formula	space group	system	method	average DOS within approximately ±0.2 eV of the Fermi level [states/eV per atom]
AuZn5	F-43m	-	HSE06 hybrid DFT	0.239
hexagonal Mg-Pt-Ga-Pb compound Mg$_4$Pt$_2$GaPb	P$\bar{6}$m2	on the lattice of Mg4Pt2GaGe	r2SCAN meta-GGA	0.147